## (10-11) Ba₂CaO₃ surface (No. 164)
r2SCAN meta-GGA results
surface energy σ: 0.56 J/m2

## (110) Ga₁₆PN₁₅ surface (No. 229)
r2SCAN meta-GGA results
remark: perhaps lowered by a distortion
surface energy σ: 1.48 J/m2

## SrCaLaBiO6 (Pc), (11-2) surface
r2SCAN meta-GGA results
remark: may be polar
surface energy σ: 1.16 J/m2

## CaLu7Bi8O32 (P1), (11-3) surface
r2SCAN meta-GGA results
remark: may be polar
surface energy σ: 0.94 J/m2

## (010) Ca₂AlGe₂ surface (No. 72)
r2SCAN meta-GGA results
surface energy σ: 0.53 J/m2

## (100) Zn₂GeTe₄ surface (No. 82)
r2SCAN+rVV10 results
surface energy σ: 0.47 J/m2

## Na3Au2Sn (Fmm2), (021) surface
r2SCAN meta-GGA results
surface energy σ: 0.41 J/m2

## (11-20) Zn₃TeSe₂ surface (No. 156)
r2SCAN+rVV10 results
surface energy σ: 0.46 J/m2

## (111) fcc Ir surface
r2SCAN meta-GGA results
surface energy σ: 2.53 J/m2

## ScNi4Sn (F-43m), (111) surface, no spin
r2SCAN meta-GGA results
surface energy σ: 1.65 J/m2

## (102) SrPd₂Zn₂ surface (No. 139)
r2SCAN meta-GGA results
surface energy σ: 1.00 J/m2

## Ba15SrCu32O32 (I-4m2), (100) surface
r2SCAN meta-GGA results
surface energy σ: 0.69 J/m2

## (013) CdSiAsP surface (No. 24)
r2SCAN meta-GGA results
surface energy σ: 0.76 J/m2

## (021) CuBe₁₅O₁₆ surface (No. 8)
r2SCAN meta-GGA results
surface energy σ: 1.38 J/m2

## Gd2ZrN3 (P-3m1), (10-13) surface
r2SCAN meta-GGA results
surface energy σ: 1.49 J/m2

## CuAu (Imma), (001) surface
RPBE results
surface energy σ: 0.86 J/m2

## (210) orthorhombic MnCoSi surface (No. 62)
r2SCAN meta-GGA results
surface energy σ: 2.12 J/m2

## MgHf2N3 (Pnma), (010) surface
r2SCAN meta-GGA results
surface energy σ: 1.53 J/m2

## Nd2Ga2Sb (R-3m), (10-17) surface
r2SCAN meta-GGA results
surface energy σ: 1.05 J/m2

## GaAlN2 (Pna21), (210) surface
r2SCAN+rVV10 results
surface energy σ: 2.42 J/m2

## (312) CuAsTe surface (No. 62)
r2SCAN+rVV10 results
surface energy σ: 0.54 J/m2

## (1-10) BaSrLaBiO₆ surface (No. 2)
r2SCAN meta-GGA results
surface energy σ: 0.92 J/m2

## (110) Zr₆Pb₂O surface (No. 128)
r2SCAN meta-GGA results
surface energy σ: 1.46 J/m2

## (011) Cu₂SiSeS₂ surface (No. 44)
r2SCAN meta-GGA results
remark: may be polar
surface energy σ: 0.42 J/m2